[r²SCAN] Cd8PS5Te2 [P1, #1], pair in the close arrangement (remark: doubtful: the moment doesn't fit the electron count, so bands are partly filled on this k-mesh): computed largest energy gap near the Fermi level = 0.733 eV, computed HOMO-LUMO gap = 0.000 eV
[HSE] Bi2Se3 [R-3c, #167], Sb(Bi) defect, substitution level 1/12: computed largest energy gap near the Fermi level = 1.082 eV, computed HOMO-LUMO gap = 1.082 eV [measured: undoped Bi2Se3 (phase not stated): band gap = 0.3 eV (direct)]
[r²SCAN] Ni2CoRb2S4 [Fmmm, #69], Ni(Co)^0 defect, supercell of 36 atoms: computed largest energy gap near the Fermi level = 0.597 eV, computed HOMO-LUMO gap = 0.597 eV
[TASK] YK2SbTe4 [P2/m, #10]: computed largest energy gap near the Fermi level = 1.991 eV, computed HOMO-LUMO gap = 1.991 eV
[r2SCAN-L] zinc-blende InP, Na(In) defect, substitution level 1/16 (remark: doubtful: the moment doesn't fit the electron count, so bands are partly filled on this k-mesh): computed largest energy gap near the Fermi level = 0.796 eV, computed HOMO-LUMO gap = 0.000 eV [measured: undoped InP (zincblende, F-43m): band gap = 1.42 eV (0 K)]
[rVV10] WSeTe [Pmmn, #59], V(Se)^0 defect, supercell of 24 atoms: computed largest energy gap near the Fermi level = 0.303 eV, computed HOMO-LUMO gap = 0.303 eV
[vdW-DF2] BaH5O3Br [P4/nmm, #129]: computed largest energy gap near the Fermi level = 4.967 eV, computed HOMO-LUMO gap = 4.967 eV
[HSE] ZnCd3Se4 [Amm2, #38]: computed largest energy gap near the Fermi level = 1.583 eV, computed HOMO-LUMO gap = 1.583 eV